Simulation summary

Task: estimate the r2SCAN+rVV10 result for tetragonal In(101) on a hexagonal LaSeF(0001) substrate (remark: this method failed a lab check: work of separation).
Answer: ideal work of separation 0.624 J/m2

Q: What does r2SCAN with HSE06 band edges give for a-ZrO₂ with a Mg₃Cu metal gate (remark: a learned potential made the glass; doubtful)?
A: The Schottky barrier Φp is 4.39 eV.

Task: estimate the DFT (r2SCAN) result for rhombohedral barium orthoarsenate in R3̄m.
Answer: magnetic moment per atom 0.00 μ_B/atom

Q: What does r2SCAN+rVV10 give for tetragonal BiOCl(001) on a hexagonal WSe₂(0001) substrate?
A: The ideal work of separation is 0.268 J/m2, the minimum distance across the interface d_min is 3.53 Å and the interfacial dipole shift is -0.00723 eV.